Calculated properties

Q: What does PBEsol give for Ga substituting for Co in VCo3 [Pm-3m] (1 in 24)?
A: The near-Fermi-level density of states (DOS, window half-width ≈ 0.4 eV) is 0.954 states/eV per atom.